First-principles data

- amorphous In-Ga-O with In:Ga = 1:5, O atom (neighbours Ga at 1.78 Å (which has 4 O), Ga at 1.86 Å (5 O); 2.41 Å from the defect) at an O vacancy (charge +2; the missing O was bonded to 3 Ga; nearest metals Ga at 1.9 Å, Ga at 2.2 Å, Ga at 2.8 Å, Ga at 3.0 Å and Ga at 3.3 Å): r²SCAN (remark: not checked against measurements; a learned potential made the glass; includes a lasting rearrangement of the glass; without the cell's charged background, about 0.2 eV higher per unit of positive charge; with the core hole its sign may differ) O 1s binding energy shift in the initial-state approximation, relative to the O mean in the pristine film -1.02 eV, initial-state oxygen 1s core-electron binding energy minus that of the same atom without the defect -1.52 eV
- amorphous Ga-Zn oxide (Ga:Zn = 1:2), O atom (bonded to 2 Ga and 1 Zn; 2.84 Å from the defect) at an O vacancy holding two H (charge 0; as two H on metals; the missing O was bonded to 1 Ga and 3 Zn; nearest metals Ga at 1.8 Å, Zn at 2.1 Å, Zn at 2.2 Å, Zn at 3.1 Å and Zn at 3.2 Å): r²SCAN (remark: not checked against measurements; a learned potential made the glass; includes a lasting rearrangement of the glass; with the core hole its sign may differ) O 1s binding energy shift in the initial-state approximation, relative to the O mean in the pristine film 0.64 eV, initial-state oxygen 1s core-electron binding energy minus that of the same atom without the defect 0.38 eV
- amorphous Ga-Zn oxide (Ga:Zn = 5:1), O atom (bonded to 3 Ga; 3.24 Å from the defect) at interstitial H (charge -1; as a hydroxyl; nearest metals Zn at 2.3 Å, Ga at 2.3 Å, Ga at 2.4 Å, Ga at 2.7 Å and Ga at 3.0 Å): r²SCAN (remark: not checked against measurements; a learned potential made the glass; metals trap two of the electrons; includes a lasting rearrangement of the glass; without the cell's charged background, about 0.2 eV higher per unit of positive charge; with the core hole its sign may differ) O 1s binding energy shift in the initial-state approximation, relative to the O mean in the pristine film -0.44 eV, initial-state oxygen 1s core-electron binding energy minus that of the same atom without the defect -0.10 eV
- amorphous Ga-Zn oxide (Ga:Zn = 1:1), O atom (bonded to 1 Ga and 2 Zn; 3.20 Å from the defect) at an O vacancy (charge +2; the missing O was bonded to 1 Ga and 3 Zn; nearest metals Ga at 2.1 Å, Zn at 2.7 Å, Zn at 2.8 Å, Zn at 2.9 Å and Ga at 3.2 Å): r²SCAN (remark: not checked against measurements; a learned potential made the glass; includes a lasting rearrangement of the glass; without the cell's charged background, about 0.2 eV higher per unit of positive charge; with the core hole its sign may differ) O 1s binding energy shift in the initial-state approximation, relative to the O mean in the pristine film -0.48 eV, initial-state oxygen 1s core-electron binding energy minus that of the same atom without the defect -0.01 eV
- amorphous oxide with a metal composition of In:Ga:Zn = 1:3:6, O atom (bonded to 1 Ga and 3 Zn; 3.29 Å from the defect) at an O vacancy holding one H (charge -1; as H on metal; the missing O was bonded to 1 Ga and 3 Zn; nearest metals Zn at 1.9 Å, Zn at 2.0 Å, Ga at 2.1 Å, Zn at 2.7 Å and Ga at 2.8 Å): r²SCAN (remark: not checked against measurements; a learned potential made the glass; metals trap two of the electrons, and in HSE06 such forms are almost never as stable as charge +1; without the cell's charged background, about 0.2 eV higher per unit of positive charge; with the core hole its sign may differ) O 1s binding energy shift in the initial-state approximation, relative to the O mean in the pristine film 0.87 eV, initial-state oxygen 1s core-electron binding energy minus that of the same atom without the defect 0.19 eV
- amorphous In-Ga-Zn oxide (In:Ga:Zn = 3:2:1), O atom (bonded to 3 In and 1 Ga; 3.59 Å from the defect) at interstitial H (charge -1; as H on metal; nearest metals In at 1.8 Å, Ga at 2.4 Å, Ga at 2.9 Å, In at 2.9 Å and Zn at 3.0 Å): r²SCAN (remark: not checked against measurements; a learned potential made the glass; usually not the lowest form at this charge; without the cell's charged background, about 0.2 eV higher per unit of positive charge; with the core hole its sign may differ) O 1s binding energy shift in the initial-state approximation, relative to the O mean in the pristine film -0.56 eV, initial-state oxygen 1s core-electron binding energy minus that of the same atom without the defect 0.07 eV
- amorphous In-Zn oxide (In:Zn = 1:2), O atom (bonded to 2 In and 2 Zn; 3.14 Å from the defect) at an O vacancy (charge +2; the missing O was bonded to 2 In and 2 Zn; nearest metals In at 2.4 Å, In at 2.4 Å, Zn at 2.5 Å, Zn at 2.5 Å and Zn at 2.8 Å): r²SCAN (remark: not checked against measurements; a learned potential made the glass; includes a lasting rearrangement of the glass; without the cell's charged background, about 0.2 eV higher per unit of positive charge; with the core hole its sign may differ) O 1s binding energy shift in the initial-state approximation, relative to the O mean in the pristine film 0.17 eV, initial-state oxygen 1s core-electron binding energy minus that of the same atom without the defect 0.01 eV
- Ga2O3 with an amorphous structure, O atom (bonded to 3 Ga; 3.86 Å from the defect) at an O vacancy holding two H (charge 0; as two H on metals; the missing O was bonded to 3 Ga; nearest metals Ga at 1.7 Å, Ga at 2.1 Å, Ga at 2.9 Å, Ga at 3.2 Å and Ga at 3.5 Å): r²SCAN (remark: not checked against measurements; a learned potential made the glass; with the core hole its sign may differ) O 1s binding energy shift in the initial-state approximation, relative to the O mean in the pristine film 0.21 eV, initial-state oxygen 1s core-electron binding energy minus that of the same atom without the defect -0.27 eV
- amorphous oxide with a metal composition of In:Ga:Zn = 1:1:2, O atom (bonded to 1 In and 2 Ga; 3.69 Å from the defect) at an O vacancy with one H 4.8 Å away (charge -1; as H on metal; the missing O was bonded to 1 In and 2 Zn; the metals nearest to the vacant site are In at 1.4 Å, Zn at 2.0 Å, Zn at 2.5 Å, Zn at 3.1 Å and Zn at 3.3 Å): r²SCAN (remark: not checked against measurements; a learned potential made the glass; metals trap two of the electrons, and in HSE06 such forms are almost never as stable as charge +1; without the cell's charged background, about 0.2 eV higher per unit of positive charge; with the core hole its sign may differ) O 1s binding energy shift in the initial-state approximation, relative to the O mean in the pristine film -0.20 eV, initial-state oxygen 1s core-electron binding energy minus that of the same atom without the defect -0.65 eV
- amorphous In-Ga-Zn oxide (In:Ga:Zn = 1:4:1), O atom (bonded to 1 In and 2 Ga; 3.84 Å from the defect) at an O vacancy (charge +2; the missing O was bonded to 2 Ga and 1 Zn; nearest metals Ga at 1.9 Å, Zn at 2.1 Å, Ga at 2.6 Å, Ga at 3.4 Å and Ga at 3.4 Å): r²SCAN (remark: not checked against measurements; a learned potential made the glass; includes a lasting rearrangement of the glass; without the cell's charged background, about 0.2 eV higher per unit of positive charge; with the core hole its sign may differ) O 1s binding energy shift in the initial-state approximation, relative to the O mean in the pristine film -0.28 eV, initial-state oxygen 1s core-electron binding energy minus that of the same atom without the defect 0.01 eV
- amorphous oxide with a metal composition of In:Ga:Zn = 4:1:1, O atom (bonded to 4 In; 2.68 Å from the defect) at interstitial H (charge -1; as H on metal; nearest metals In at 1.9 Å, In at 2.0 Å, In at 2.7 Å, In at 2.9 Å and In at 3.5 Å): r²SCAN (remark: not checked against measurements; a learned potential made the glass; usually not the lowest form at this charge; without the cell's charged background, about 0.2 eV higher per unit of positive charge; with the core hole its sign may differ) O 1s binding energy shift in the initial-state approximation, relative to the O mean in the pristine film 0.25 eV, initial-state oxygen 1s core-electron binding energy minus that of the same atom without the defect -0.10 eV
- amorphous oxide with a metal composition of In:Ga:Zn = 5:1:3, O atom (bonded to 2 In and 2 Zn; to 3 In and 1 Zn without the defect; 1.59 Å from the defect) at an O vacancy with one H 3.7 Å away (charge +1; as H on metal; the missing O was bonded to 3 In and 1 Zn; the metals nearest to the vacant site are Zn at 1.6 Å, In at 2.1 Å, In at 2.6 Å, Zn at 3.0 Å and In at 3.0 Å): r²SCAN (remark: not checked against measurements; a learned potential made the glass; without the cell's charged background, about 0.2 eV higher per unit of positive charge; with the core hole its sign may differ) O 1s binding energy shift in the initial-state approximation, relative to the O mean in the pristine film -0.25 eV, initial-state oxygen 1s core-electron binding energy minus that of the same atom without the defect 0.05 eV
- amorphous oxide with a metal composition of In:Ga:Zn = 1:2:1, O atom (bonded to 3 Ga and 1 Zn; to 2 Ga and 1 Zn without the defect; 3.84 Å from the defect) at interstitial H (charge +1; as a hydroxyl; nearest metals Ga at 2.5 Å, Ga at 2.5 Å, Zn at 2.9 Å, In at 3.0 Å and In at 4.0 Å): r²SCAN (remark: not checked against measurements; a learned potential made the glass; includes a lasting rearrangement of the glass; without the cell's charged background, about 0.2 eV higher per unit of positive charge; with the core hole its sign may differ) O 1s binding energy shift in the initial-state approximation, relative to the O mean in the pristine film -0.18 eV, initial-state oxygen 1s core-electron binding energy minus that of the same atom without the defect 0.11 eV
- amorphous In-Ga-Zn oxide (In:Ga:Zn = 2:1:2), O atom (bonded to 1 In and 3 Zn; 3.29 Å from the defect) at an O vacancy holding one H (charge +1; as H on metal; the missing O was bonded to 1 In, 1 Ga and 1 Zn; nearest metals Ga at 1.9 Å, Zn at 2.2 Å, Zn at 2.7 Å, In at 3.0 Å and Ga at 3.7 Å): r²SCAN (remark: not checked against measurements; a learned potential made the glass; without the cell's charged background, about 0.2 eV higher per unit of positive charge; with the core hole its sign may differ) O 1s binding energy shift in the initial-state approximation, relative to the O mean in the pristine film 0.32 eV, initial-state oxygen 1s core-electron binding energy minus that of the same atom without the defect 0.13 eV
- amorphous oxide with a metal composition of In:Ga:Zn = 2:3:1, O atom (neighbours Zn at 1.96 Å (which has 4 O), In at 2.06 Å (5 O), In at 2.10 Å (5 O); 2.63 Å from the defect) at an O vacancy (charge 0; the missing O was bonded to 2 Ga and 1 Zn; nearest metals Ga at 1.5 Å, Zn at 1.8 Å, In at 2.5 Å, Ga at 3.0 Å and Zn at 3.2 Å): r²SCAN (remark: not checked against measurements; a learned potential made the glass; with the core hole its sign may differ) O 1s binding energy shift in the initial-state approximation, relative to the O mean in the pristine film -0.74 eV, initial-state oxygen 1s core-electron binding energy minus that of the same atom without the defect -0.49 eV
- amorphous oxide with a metal composition of In:Ga:Zn = 3:1:1, O atom (bonded to 2 In and 2 Ga; 4.00 Å from the defect) at an O vacancy holding one H (charge -1; as H on metal; the missing O was bonded to 2 In and 2 Zn; nearest metals Zn at 1.7 Å, Zn at 1.9 Å, In at 2.4 Å, Zn at 2.5 Å and Ga at 3.2 Å): r²SCAN (remark: not checked against measurements; a learned potential made the glass; it may ionize in a larger cell; metals trap two of the electrons, and in HSE06 such forms are almost never as stable as charge +1; includes a lasting rearrangement of the glass; without the cell's charged background, about 0.2 eV higher per unit of positive charge; with the core hole its sign may differ) O 1s binding energy shift in the initial-state approximation, relative to the O mean in the pristine film 0.88 eV, initial-state oxygen 1s core-electron binding energy minus that of the same atom without the defect -0.10 eV
- amorphous Ga-Zn-O with Ga:Zn = 2:1, O atom (neighbours Ga at 1.85 Å (which has 4 O), Ga at 1.91 Å (5 O), Ga at 2.00 Å (4 O); 2.62 Å from the defect) at interstitial H (charge -1; as H on metal; nearest metals Ga at 1.6 Å, Ga at 2.5 Å, Ga at 2.9 Å, Ga at 3.0 Å and Ga at 3.2 Å): r²SCAN (remark: not checked against measurements; a learned potential made the glass; usually not the lowest form at this charge; without the cell's charged background, about 0.2 eV higher per unit of positive charge; with the core hole its sign may differ) O 1s binding energy shift in the initial-state approximation, relative to the O mean in the pristine film 0.06 eV, initial-state oxygen 1s core-electron binding energy minus that of the same atom without the defect -0.74 eV
- amorphous In-Ga-Zn oxide (In:Ga:Zn = 1:3:2), O atom (bonded to 2 In, 1 Ga and 1 Zn; 2.67 Å from the defect) at an O vacancy holding one H (charge -1; as H on metal; the missing O was bonded to 2 In, 1 Ga and 1 Zn; nearest metals Ga at 2.1 Å, In at 2.2 Å, Zn at 2.2 Å, In at 2.4 Å and Zn at 3.2 Å): r²SCAN (remark: not checked against measurements; a learned potential made the glass; it may ionize in a larger cell; metals trap two of the electrons, and in HSE06 such forms are almost never as stable as charge +1; without the cell's charged background, about 0.2 eV higher per unit of positive charge; with the core hole its sign may differ) O 1s binding energy shift in the initial-state approximation, relative to the O mean in the pristine film -0.18 eV, initial-state oxygen 1s core-electron binding energy minus that of the same atom without the defect 0.05 eV
- In2O3 with an amorphous structure, O atom (bonded to 3 In; 3.26 Å from the defect) at interstitial H (charge -1; as H on metal; nearest metals In at 1.8 Å, In at 2.0 Å, In at 2.9 Å, In at 3.1 Å and In at 3.1 Å): r²SCAN (remark: not checked against measurements; a learned potential made the glass; usually not the lowest form at this charge; includes a lasting rearrangement of the glass; without the cell's charged background, about 0.2 eV higher per unit of positive charge; with the core hole its sign may differ) O 1s binding energy shift in the initial-state approximation, relative to the O mean in the pristine film -0.37 eV, initial-state oxygen 1s core-electron binding energy minus that of the same atom without the defect -0.01 eV
- amorphous In-Ga-O with In:Ga = 1:1, O atom (bonded to 3 In and 1 Ga; 2.99 Å from the defect) at interstitial H (charge -1; as H on metal; nearest metals In at 1.8 Å, Ga at 2.9 Å, Ga at 3.0 Å, Ga at 3.2 Å and Ga at 3.3 Å): r²SCAN (remark: not checked against measurements; a learned potential made the glass; usually not the lowest form at this charge; without the cell's charged background, about 0.2 eV higher per unit of positive charge; with the core hole its sign may differ) O 1s binding energy shift in the initial-state approximation, relative to the O mean in the pristine film -0.07 eV, initial-state oxygen 1s core-electron binding energy minus that of the same atom without the defect -0.24 eV
- melt-quenched amorphous InGaZnO4 (quench rate 3 K/ps), O atom (bonded to 2 In and 1 Ga; 3.58 Å from the defect) at an O vacancy (charge +2; the missing O was bonded to 2 In and 1 Ga; nearest metals In at 2.0 Å, Ga at 2.1 Å, Ga at 2.5 Å, In at 2.7 Å and Ga at 3.3 Å): r²SCAN (remark: not checked against measurements; a learned potential made the glass; without the cell's charged background, about 0.2 eV higher per unit of positive charge; with the core hole its sign may differ) O 1s binding energy shift in the initial-state approximation, relative to the O mean in the pristine film -0.34 eV, initial-state oxygen 1s core-electron binding energy minus that of the same atom without the defect -0.41 eV
- amorphous In-Zn-O with In:Zn = 5:1, O atom (bonded to 4 In; 2.58 Å from the defect) at an O vacancy with one H 2.8 Å away (charge -1; as H on metal; the missing O was bonded to 3 In; the metals nearest to the vacant site are In at 1.5 Å, In at 1.9 Å, In at 2.3 Å, In at 2.8 Å and In at 3.4 Å): r²SCAN (remark: not checked against measurements; a learned potential made the glass; metals trap two of the electrons, and in HSE06 such forms are almost never as stable as charge +1; without the cell's charged background, about 0.2 eV higher per unit of positive charge; with the core hole its sign may differ) O 1s binding energy shift in the initial-state approximation, relative to the O mean in the pristine film 0.00 eV, initial-state oxygen 1s core-electron binding energy minus that of the same atom without the defect 0.11 eV
- amorphous In-Ga-O with In:Ga = 2:1, O atom (bonded to 2 In and 1 Ga; 2.87 Å from the defect) at an O vacancy (charge +2; the missing O was bonded to 3 In; nearest metals In at 2.3 Å, In at 2.6 Å, Ga at 2.9 Å, In at 3.3 Å and Ga at 3.4 Å): r²SCAN (remark: not checked against measurements; a learned potential made the glass; without the cell's charged background, about 0.2 eV higher per unit of positive charge; with the core hole its sign may differ) O 1s binding energy shift in the initial-state approximation, relative to the O mean in the pristine film 0.10 eV, initial-state oxygen 1s core-electron binding energy minus that of the same atom without the defect 0.39 eV
- amorphous In-Zn-O with In:Zn = 1:5, O atom (bonded to 4 Zn; 2.53 Å from the defect) at an O vacancy (charge +2; the missing O was bonded to 1 In and 2 Zn; nearest metals In at 2.1 Å, Zn at 2.3 Å, Zn at 2.4 Å, Zn at 3.1 Å and Zn at 3.1 Å): r²SCAN (remark: not checked against measurements; a learned potential made the glass; without the cell's charged background, about 0.2 eV higher per unit of positive charge; with the core hole its sign may differ) O 1s binding energy shift in the initial-state approximation, relative to the O mean in the pristine film 0.18 eV, initial-state oxygen 1s core-electron binding energy minus that of the same atom without the defect 0.13 eV